We ran HSE06 on a (01-1)-oriented surface of Ag3Cu3P2S8 [P1, #1] (top layer Ag, then S, from the bulk band edges) and found that its conduction band minimum below the vacuum level is 3.55 eV. When hole self-trapping in CsNaO3Ti [Cmcm, #63] is calculated with r2SCAN, the self-trapping energy is 0.64 eV, the Et − Ev is 2.10 eV and the structural distortion energy ΔE_dist is 1.46 eV. When a (111)-oriented surface of Ba4InNbO8 [Cmmm, #65] (top layer O, then 2 Ba, from the bulk band edges) is calculated with HSE06, the conduction band minimum below the vacuum level is 0.02 eV. When Al on Be's site in Cu2BeSnSe4 [I-4] (in the growth that favours it most) is calculated with r²SCAN with HSE06 band edges, the E_f(q = +1, EF = E_VBM) is -0.31 eV and the E_f(q = 0, EF = E_VBM) is 0.88 eV. When In_{Sn} in Al4O7Sn [Pmn21, #31] is calculated with r²SCAN with HSE06 band edges, the free-to-bound emission linewidth at 300 K (hole capture in charge state -1) is 0.66 eV. When a (110)-oriented surface of half-Heusler PtSnZr (top layer PtSnZr, then PtSnZr, from the bulk band edges) is calculated with HSE06, the ionisation energy is 4.66 eV. When N_{As} in boron subarsenide (AsB6) (in the growth limit that most favours this defect) is calculated with r²SCAN with HSE06 band edges, the E_f(q = 0, EF = E_VBM) is 2.50 eV, the E_f(q = -1, EF = E_VBM) is 4.91 eV and the E_f(q = -2, EF = E_VBM) is 8.20 eV. We ran r²SCAN+rVV10 on Ba2NiRhSi2 [P-4m2, #115] and found that its magnetic moment is 0.00 μB/atom. We ran HSE06 on the (010) surface of MgSnAsP [Cc] (ending in Mg over SnAsP, from the bulk band edges) and found that its ionisation energy is 5.62 eV. We ran r2SCAN on a (110)-oriented surface of Hg3Zr [Pm-3m, #221] (top layer 2 Hg, then ZrHg) and found that its work function is 4.13 eV. When a (110)-oriented surface of Bi10Ca11 [I4/mmm, #139] (top layer Ca2Bi (out of Ca4Bi), then Ca) is calculated with r²SCAN+rVV10, the work function is 3.49 eV. We ran r²SCAN with HSE06 band edges on Sn_{In} in InLa3O6 [Cmc21, #36] (in the growth limit that most favours this defect) and found that its formation energy (EF = Eg/2) is -0.39 eV. When the (001) surface of Zn4BeS5 [I-4m2] (ending in half a plane of Be over S) is calculated with r2SCAN, the tensile surface stress τ averaged over in-plane directions is -1.2 N/m. We ran r²SCAN with HSE06 band edges on Si_{Zn} in orthorhombic N2SiZn [Pna21, #33] (in the growth limit that most favours this defect) and found that its formation energy (EF = Eg/2) is 1.41 eV. When C on P's site in InAl2P3 [Cc] (site 4a at 0.11 0.42 0.37, in the growth that favours it most) is calculated with r²SCAN with HSE06 band edges, the formation energy (EF = Eg/2) is 1.67 eV. We ran r²SCAN+rVV10 on a (100)-oriented surface of BiS6Sb3 [P21/m, #11] (top layer Sb, then 2 S, Sb and S) and found that its γ_surf is 0.30 J/m^2.